[harmonic transition-state theory on rev-vdW-DF2] the reaction CH2C(O)CHC(O)O* → CH2C(O)CHCO* + O* on Cu(111) (remark: this method missed its lab check on barriers): log10(k_f/s⁻¹) at 200 °C = 2.1, log10(k_f/s⁻¹) at 300 °C = 4.1, log10(k_f/s⁻¹) at 400 °C = 5.6, log10 k_b (s⁻¹ per site, unit coverages) at 300 °C = 11.2
[harmonic transition-state theory on r2SCAN+rVV10//rev-vdW-DF2] scission of chemisorbed SiH3OH into adsorbed SiH3 and adsorbed OH on CsCl-type RuSi(110) with Ru/Si termination (remark: the same calculation in rev-vdW-DF2 missed its lab check on barriers; it probably has a faster way to split): log10(k_f/s⁻¹) at 200 °C = 1.9, log10(k_f/s⁻¹) at 300 °C = 3.7, log10(k_f/s⁻¹) at 400 °C = 5.0, log10 k_b (s⁻¹ per site, unit coverages) at 300 °C = 10.5, common logarithm of the reaction probability per molecule striking the surface from the gas at 300 °C = 0.0
[harmonic transition-state theory on r2SCAN+rVV10//rev-vdW-DF2] decomposition of surface-bound Al(N(CH3)2)(Me-amd) to adsorbed Al(N(CH3)2) and adsorbed N,N'-dimethylacetamidinate on the Al/Sc-terminated (111) face of Al3Sc, Me-amd: N,N'-dimethylacetamidinate (remark: the same calculation in rev-vdW-DF2 missed its lab check on barriers; DFT didn't follow the whole path): log10(k_f/s⁻¹) at 200 °C = -0.8, log10(k_f/s⁻¹) at 300 °C = 1.3, log10(k_f/s⁻¹) at 400 °C = 2.7, log10 k_b (s⁻¹ per site, unit coverages) at 300 °C = 5.3
[harmonic transition-state theory on optB88-vdW//rev-vdW-DF2] the reaction Al(hfac)I2* → Al(hfac)I* + I* on Al-terminated θ-CuAl2(001), hfac: hexafluoroacetylacetonate (remark: the same calculation in rev-vdW-DF2 missed its lab check on barriers; an adsorbate has partly split; an earlier saddle may be higher): log10(k_f/s⁻¹) at 200 °C = 12.4, log10(k_f/s⁻¹) at 300 °C = 12.3, log10(k_f/s⁻¹) at 400 °C = 12.3